Computed values

interstitial H in amorphous In-Ga-Zn-O with an In:Ga:Zn atomic ratio of 3:2:1, 174-atom cell, configuration 1 by r2SCAN + transition-state theory (remark: a learned potential made the glass; not checked against measurements) -> proton/deuteron diffusivity ratio (100 °C) 3.4